[r²SCAN] N at the Σ5 (001) twist grain boundary in fcc Rh, most stable interstitial site, one solute atom per 0.72 nm² (remark: this method missed its lab check): segregation energy from an interstitial site in bulk Rh (negative if bound) = -0.83 eV
[RPBE] C-doped Rh(111)/bcc Ta(110) coincidence interface, one solute atom per 0.75 nm², with Ta strained -0.4% and -2.4% to fit a 6:5 surface-cell match at 19.5° rotation (remark: not checked against measurements; an idealized interface, with no sites tried inside the Ta): segregation energy from an interstitial site in bulk Rh (negative if bound) (most stable site) = -0.86 eV
[PBEsol] B-segregated Rh(111)/TiN(001) coincidence interface, solute coverage 1 atom per 1.00 nm², 16:11 coincidence cell, 4.3° rotation, TiN strained 2.4% and -0.8% (remark: not checked against measurements; an idealized interface, with no sites tried inside the TiN): segregation energy from an interstitial site in bulk Rh (negative if bound) (most stable site) = -1.21 eV
[RPBE] N at the coherent interface of Rh(111) with Ru(0001), one solute atom per 0.75 nm², matched at 1:1 surface cells, rotated by 0°, Ru strained by -0.6% and -0.6% (remark: not checked against measurements; an idealized interface, with no sites tried inside the Ru): segregation energy from an interstitial site in bulk Rh (negative if bound) (most stable site) = -0.13 eV
[r²SCAN] O segregant at the coincidence interface between Rh(111) and β-Si₃N₄(0001), most stable interstitial site, 1.56 nm² per solute atom, 25:3 coincidence of surface unit cells, 30° in-plane rotation, strain in Si₃N₄ of 2% and 2% (remark: not checked against measurements; an idealized interface, with no sites tried inside the Si3N4): segregation energy from an interstitial site in bulk Rh (negative if bound) = -2.52 eV
[r²SCAN] interfacial N in the Rh(111)/Ta-TaN(0001) coincidence interface (Ta-terminated TaN, WC structure type), most stable interstitial site, 1.00 nm² per solute atom, 16:13 coincidence of surface unit cells, 13.9° in-plane rotation, strain in TaN of 1.5% and 1.5% (remark: not checked against measurements; an idealized interface, with no sites tried inside the TaN): segregation energy from an interstitial site in bulk Rh (negative if bound) = -2.34 eV